With DFT (r2SCAN), we obtain for Mg3Zr2In3 (Pmmm) a mean Bader basin volume V_Bader of Mg of 7.9 Å3, a mean Bader basin volume V_Bader of Zr of 25.1 Å3 and a mean Bader basin volume V_Bader of In of 32.5 Å3.

With r²SCAN+rVV10, we obtain for As4Se7Sn (P-3m1) a mean Bader basin volume V_Bader of Sn of 21.4 Å3, a mean Bader basin volume V_Bader of As of 17.9 Å3 and a mean Bader basin volume V_Bader of Se of 27.2 Å3.

Calculations on Ir3Pt2V3 (Immm) with DFT (r2SCAN) yield a mean Bader basin volume V_Bader of V of 9.1 Å3, a mean Bader basin volume V_Bader of Ir of 17.3 Å3 and a mean Bader basin volume V_Bader of Pt of 16.3 Å3.

Calculations on Al2Te4Zn (Fd-3m) with r²SCAN+rVV10 yield a mean Bader basin volume V_Bader of Zn of 17.4 Å3, a mean Bader basin volume V_Bader of Al of 7.3 Å3 and a mean Bader basin volume V_Bader of Te of 39.5 Å3.

Calculations on As2GeNi7Sn2 (I4/mmm) with DFT (r2SCAN) yield a mean Bader basin volume V_Bader of Ni of 12.3 Å3, a mean Bader basin volume V_Bader of Sn of 20.9 Å3, a mean Bader basin volume V_Bader of Ge of 12.6 Å3 and a mean Bader basin volume V_Bader of As of 20.3 Å3.

Calculations on Al9Ir2La (I41/amd) with DFT (r2SCAN) yield a mean Bader basin volume V_Bader of La of 22.5 Å3, a mean Bader basin volume V_Bader of Ir of 38.7 Å3 and a mean Bader basin volume V_Bader of Al of 11.2 Å3.

Calculations on Cr8Mn3NiS16 (R3m) with DFT (r2SCAN) yield a mean Bader basin volume V_Bader of Ni of 13.7 Å3, a mean Bader basin volume V_Bader of Mn of 13.7 Å3, a mean Bader basin volume V_Bader of Cr of 9.7 Å3 and a mean Bader basin volume V_Bader of S of 23.4 Å3.

With DFT (r2SCAN), we obtain for C3KN3O4 (C2/m) a mean Bader basin volume V_Bader of K of 20.9 Å3, a mean Bader basin volume V_Bader of C of 8.8 Å3, a mean Bader basin volume V_Bader of O of 15.6 Å3 and a mean Bader basin volume V_Bader of N of 9.6 Å3.

With DFT (r2SCAN), we obtain for AlIn3Y5 (P63/mcm) a mean Bader basin volume V_Bader of Y of 18.9 Å3, a mean Bader basin volume V_Bader of In of 40.2 Å3 and a mean Bader basin volume V_Bader of Al of 29.4 Å3.

With r²SCAN+U, we obtain for O6Si2VZn (C2/c) a mean Bader basin volume V_Bader of Zn of 10.6 Å3, a mean Bader basin volume V_Bader of V of 10.1 Å3, a mean Bader basin volume V_Bader of Si of 2.8 Å3 and a mean Bader basin volume V_Bader of O of 14.3 Å3.

Calculations on Ba3Pd2Sr2 (C2/m) with DFT (r2SCAN) yield a mean Bader basin volume V_Bader of Ba of 38.7 Å3, a mean Bader basin volume V_Bader of Sr of 40.9 Å3 and a mean Bader basin volume V_Bader of Pd of 49.0 Å3.

With DFT (r2SCAN), we obtain for CrRh6V3 (P21/m) a mean Bader basin volume V_Bader of V of 9.6 Å3, a mean Bader basin volume V_Bader of Cr of 10.3 Å3 and a mean Bader basin volume V_Bader of Rh of 16.0 Å3.